Computed values

PbLa8Ta3O21 in C2/m; r²SCANh; V/N 14.9 Å^3/atom
monoclinic Al3VO6 in P21/m; r²SCAN+U; V/N 9.9 Å^3/atom
orthorhombic Ba16HgPt7O24 in Amm2; HSE; V/N 17.7 Å^3/atom
hexagonal Pt6Ga5Sn in P-62m; GGA-PBEsol; V/N 17.2 Å^3/atom
cubic BaPbAlSbO6 in F-43m; r²SCAN; V/N 12.3 Å^3/atom
triclinic InMo3O6 in P1; r²SCAN; V/N 15.2 Å^3/atom
monoclinic CaMn(PO4)2 in C2/m; r²SCAN+U; V/N 11.6 Å^3/atom
rhombohedral Ti2TaAu3C2 in R-3m; r²SCAN; V/N 14.3 Å^3/atom